Calculated properties

Compound; Symmetry; Theory; Remark; Formation energy referenced to the Immm phases of Al2GaP3 and Al2GaN3 [meV per atom]
Al4Ga2PN5; C2, No. 5; optB88-vdW; doubtful: it includes the strain energy of another functional's geometry; 212.7
Al2GaPN2; C2, No. 5; rMS-RPBEl; doubtful: it includes the strain energy of another functional's geometry; 276.3